Computed values

[DD-PBE0 on HSE06 geometries] rutile (titanium(IV) oxide), Mn incorporated on the Ti sublattice, charge -1, spin 2, about D2h symmetry, nucleus: Ti with 6 O at 1.89 to 2.00 Å, 2.9 Å from the atom with the most spin, mean of 2 alike (remark: hardly checked against measurements for such a metal): isotropic ⁴⁷Ti hyperfine coupling a = -1.03 MHz, axial ⁴⁷Ti hyperfine coupling b (A∥ = a + 2b) = -0.18 MHz